Computed values

Compound & Space group & System & Functional & Remark & Result \\
\hline
ordered AlP$_{0.5}$Sb$_{0.5}$ & P3m1 & +1% (0001) biaxial strain & SCAN0 & - & calculated electronic band gap 1.78 eV \\
Hg$_{4}$OTe$_{3}$ & P3m1 & - & MACE-MPA-0 (machine-learned potential) & - & ΔH$_{f}$ -0.13 eV atom⁻¹ \\
TiAgCu$_{4}$ & F$\bar{4}$3m & - & PBEsol & - & bulk modulus 158 GPa \\
Nb$_{4}$TiMo$_{3}$ & P4/mmm & - & WC & - & D(E) averaged from about 0.2 eV below to about 0.2 eV above E$_{F}$ 1.042 states/eV per atom \\
GeSi2 & P3m1 & +2.4% uniaxial strain along [0001], other dimensions held & Tersoff (force field) & - & strain energy E$_{s}$ 6.605 meV per atom; uniaxial stress (+ tensile, − compressive) 4.163 GPa \\
ScZr4Sn & Cmmm & - & PBEsol & - & elastic-constant Debye temperature T$_{D}$ 282.5 K \\
PdCuIn2 & P4/mmm & - & PBEsol & - & D(E) averaged from about 0.2 eV below to about 0.2 eV above E$_{F}$ 0.286 states/eV per atom; mean carrier speed at the Fermi energy 9.507 10⁵ m/s; VRH shear modulus G 25.59 GPa; VRH Young's modulus 71.46 GPa; single-crystal elastic constant C11 126.7 GPa; single-crystal elastic constant C12 105.4 GPa \\
thortveitite-type scandium pyrogermanate & - & - & PBEsol & - & bulk modulus 149 GPa \\
BaSr$_{2}$As$_{2}$ & P$\bar{3}$m1 & - & N12 & - & static k value 18.0 \\
SrBaZnN$_{2}$ & I4mm & - & PBEsol & - & bulk modulus 64 GPa \\
NbZn2Ga & P4/mmm & -1.5% uniaxial strain along [100] & HSE06 & - & volume 15.1 Å³/atom \\
YCuBC & P4/nmm & - & PET-OMat-S (machine-learned potential) & without LO-TO splitting & highest-frequency Γ mode without LO–TO splitting 1251 cm⁻¹ \\
TiVNb$_{2}$O$_{8}$ & Immm & - & PBEsol+SOC & - & net magnetic moment μ 0.22 μ_B/atom \\
BaAu$_{2}$GaIn & F222 & - & r²SCAN & - & D(E) averaged from about 0.4 eV below to about 0.4 eV above E$_{F}$ 0.519 states/eV per atom; maximum phonon frequency at Γ (simulation cell) 153.4 cm⁻¹ \\
FeCo4Mn & P6/mmm & +2.4% uniaxial strain along [0001] & PBEsol+DMFT & - & maximum long-time d-shell magnetic moment in the paramagnetic phase 2.062 μ_B; largest instantaneous d-shell magnetic moment 2.839 μ_B; quasiparticle mass enhancement 2.265 \\
K$_{2}$InH$_{5}$ & P4/mmm & - & LDA & - & ΔH$_{f}$ -0.15 eV atom⁻¹ \\
Cs3KMoWO8 & P3m1 & - & HSE06 & - & ΔH$_{f}$ -2.17 eV atom⁻¹ \\
Ba$_{2}$Zn$_{3}$Si & P$\bar{6}$m2 & - & PET-OMAD-S (machine-learned potential) & without LO-TO splitting & highest-frequency Γ mode without LO–TO splitting 268 cm⁻¹ \\
Zr$_{5}$Ni$_{3}$ & P4/mmm & - & vdW-DF3-opt2 & - & D(E) averaged from about 0.2 eV below to about 0.2 eV above E$_{F}$ 1.072 states/eV per atom \\
TeO3 & R-3c & - & PBEsol & without LO-TO splitting & highest-frequency Γ mode without LO–TO splitting 787 cm⁻¹ \\
SbSeCl & C2/m & - & HISS+SOC & - & calculated direct band gap 2.187 eV \\
MnGaSn & I4mm & +0.5% (001) biaxial strain & HSE06 & - & net magnetic moment μ 0.00 μ_B/atom \\
ordered Hg$_{0.125}$Zn$_{0.875}$S$_{0.875}$Se$_{0.125}$ & P3m1 & - & HSE06 & - & calculated direct band gap 1.215 eV \\
Sn$_{3}$Ge$_{2}$Si & P3m1 & - & r²SCAN & - & length of lattice vector a 4.307 Å; c lattice constant 10.55 Å; crystallographic density D$_{x}$ 5.188 g/cm3; average nearest-neighbor distance 2.629 Å \\